Computed values

Calculations on molybdenum mononitride (space group P6_3/mmc) (biaxially strained by +2.4% in the (11-20) plane) with SevenNet-0 (machine-learned potential) (remark: without LO-TO splitting) yield an ω_max(Γ) of 471 cm^-1.